1. ordered Hf0.25Zr0.75O2 in Immm, #71, V(O) (q = 0) center (site 1 of 3), 24 atoms per supercell: TPSS calculated widest gap near the Fermi level 2.526 eV, calculated gap between filled and empty levels 0.628 eV
2. Ga1 In1 O3 in R32, #155: MACE-MPA-0 (machine-learned potential) energy of formation -1.8 eV per atom
3. (110) Cl6 Cs1 K1 Sn1 surface in F-43m, #216, film thickness 7.4 Å: WC (remark: doubtful: it includes the strain energy of another functional's geometry) surface energy 0.1 J/m²
4. PbBi in Fm-3m, (001) surface, 12.8 Å film: RPBE work function 3.6 eV
5. C1 Hf1 N2 Zr2 in I4mm, #107: DFT-PBE density of states within about 0.2 eV of the Fermi level 0.264 states/eV per atom, shear modulus (Hill average) 171.2 GPa, Young's modulus (Hill average) 417.0 GPa, elastic constant C11 470.2 GPa, elastic constant C12 169.3 GPa, elastic constant C13 108.1 GPa
6. CaPbMo2O8 in I-4, neutral Cu interstitial, 24-atom cell, from the pure elements: DFT-r2SCAN defect formation energy 3.1 eV
7. InGaSb2 in P3m1, (11-20) surface, 9.1 Å film: PBEsol+D3 calculated smallest direct gap 1.214 eV [experimental value: bulk Ga0.5In0.5Sb (alloy, F-43m): band gap = 0.43 eV]
8. (100) Ni1 Pd1 surface in C2/m, #12, film thickness 8.5 Å: MEAM (force field) surface energy 1.5 J/m²
9. (0001) K3 P1 surface in P6_3/mmc, #194, film thickness 10.1 Å: PBE+D3 electron affinity 1.8 eV
10. Al5 Cu1 Mo1 W1 in P4/mmm, #123: optB88-vdW density of states within about 0.4 eV of the Fermi level 0.154 states/eV per atom
11. B20 NiSi in P2_13, #198: PW91 density of states within about 0.2 eV of the Fermi level 0.346 states/eV per atom
12. Ag4 Co1 Cu8 Ni3 in P3m1, #156: EAM (force field) volume 13 Å³ per atom